Calculated properties

According to BEEF-vdW on rescaled rev-vdW-DF2 geometries, subsurface hydrogen occupying an interstitial position in Mo(100) (H adlayer at 10.1 at./nm² (8 at./cell), most weakly held atom buried at its energetically preferred site no more than 2.15 Å down, rest of the layer still on the surface) (remark: the same calculation in rev-vdW-DF2 missed its lab check on pure metals) has an energy difference ΔE with respect to H at the surface adsorption site of 0.91 eV.